DFT results

pristine rutile TiO2(110), etch step *OH + *OH → *O + H2O(g) (H2O forming from OH and a neighbouring OH; once the site has reacted with 2 HF), cell area 1.15 nm² / r²SCAN+rVV10 (remark: sensitive to the slab's thickness) / Bader atomic charge of the reacting hydrogen atom in the transition-state structure 0.63 e
one excess Tl atom in hydrogenated a-SiCN at 39 at.% H, in charge state +1, mean value across supercells / HSE06 on r²SCAN geometries (remark: not checked against measurements; the glass is a bond-switching model) / barrier for 10 Å migration out of its deepest site 0.94 eV